Calculated properties

At the DFT (r2SCAN) level, the 197Au Mössbauer spectrum of L10 FeAu shows a gold quadrupole splitting Δ of -0.32 mm/s, an electric field gradient (EFG) Vzz at gold nuclei of -3.06 ×10²¹ V/m² and an EFG asymmetry parameter η at the Au site of 0.00. According to r2SCAN+U, monoclinic Ti2O2F3 in Cc, #9 has a hole effective density of states (Nv) at 300 K of 4.5e+20 per cm³, an energy separation to the next valence band of the same spin of 0.00 eV and an energy spacing ΔE between the α- and β-spin valence-band tops of 2.65 eV. At the DFT (r2SCAN) level, rhombohedral Pt4Au in R-3m, #166 shows an electric field gradient (EFG) Vzz at gold nuclei of -1.09 ×10²¹ V/m², an EFG asymmetry parameter η at the Au site of 0.00, an Au quadrupolar coupling magnitude of 14.4 MHz and a position of the highest-frequency peak in the gold NQR spectrum of 7.19 MHz. At the r2SCAN shifted to the HSE06 gap level, tetragonal Ag4GeO5 in I4, #79 shows an optical constant n at 589 nm of 1.27. According to r2SCAN with HSE06 band edges, a Ce substitutional on Mg in inverse spinel MgGa2O4 in Imma, #74 (in the growth regime where the defect forms most readily) (remark: further charges may be stable) has a defect formation energy of the +1 charge state for EF at the valence band edge of -0.06 eV. According to r2SCAN with spin–orbit coupling, tetragonal HfCo2Pd in P4/mmm, #123 has an orbital contribution to the Hf magnetic moment with spins oriented along the a axis of -0.023 μ_B. At the DFT (r2SCAN) level, tetragonal CrIrPd2 in P4/mmm, #123 shows an Ir quadrupolar coupling magnitude of 67.8 MHz, a position of the highest-frequency peak in the iridium NQR spectrum of 33.9 MHz and an EFG asymmetry parameter η at the Pd site of 0.60. At the DFT (r2SCAN) level, monoclinic HgAt2O6 in P2_1, #4 shows an electric field gradient (EFG) Vzz at mercury nuclei of -26.0 ×10²¹ V/m², an EFG asymmetry parameter η at the Hg site of 0.10, a Hg quadrupolar coupling magnitude of 244 MHz and a position of the highest-frequency peak in the mercury NQR spectrum of 122 MHz. At the r2SCAN with hybrid band edges level, the single-layer WSe2/a-Sc0.8Ho0.2O1.09N0.27 interface (remark: a learned potential made the glass; this method failed its lab check; 4f levels left out) shows a hole tunneling barrier of 0.317 eV. At the DFT (r2SCAN) level, monoclinic YMo2SbO9 in C2/c, #15 shows a polaron effective mass m*p (electron) of 6.6 m_e. According to DFT (r2SCAN), tetragonal Fe2RhO6 in P4_2/mnm, #136 has a θCW of 171 K. At the r2SCAN with spin–orbit coupling level, tetragonal Zr2FeRu in P4/mmm, #123 shows an orbital moment μL of Zr for spins parallel to the c axis of -0.008 μ_B, an orbital moment μL of Fe for spins parallel to the c axis of 0.025 μ_B, an orbital contribution to the Zr magnetic moment with spins oriented along the a axis of -0.010 μ_B and an orbital contribution to the Fe magnetic moment with spins oriented along the a axis of 0.022 μ_B. At the DFT (r2SCAN) level, tetragonal Zr2CrNiIr2Al2 in P-4m2, #115 shows a universal anisotropy factor AU of 0.63. According to r2SCAN with spin–orbit coupling, monoclinic Li3MnFeO6 in C2, #5 has a mL(Mn) with the spin axis along [0.20 0 1] of -0.014 μ_B, a mL(Fe) with the spin axis along [0.20 0 1] of 0.007 μ_B, a mL(Mn) with the spin axis along [1 0 0.12] of -0.013 μ_B and a mL(Fe) with the spin axis along [1 0 0.12] of 0.006 μ_B. Experimentally, La2Ti2O7 (P21) has a band gap of 3.8 eV (monoclinic perovskite). At the G0W0 from PBE level, layered perovskite La2Ti2O7 in P2_1, #4 (geometry optimized with r2SCAN) shows a theoretical VBM–CBM gap of 4.60 eV. At the r2SCAN+U level, CoP2O6 in C2/c (at 600 K) shows a phonon thermal conductivity of 1.4 W/m-K, a κL (isotopically pure) of 1.4 W/m-K, a lattice thermal conductivity κL for 100 nm grains of 1.4 W/m-K and a lattice thermal diffusivity αL of 0.48 mm²/s.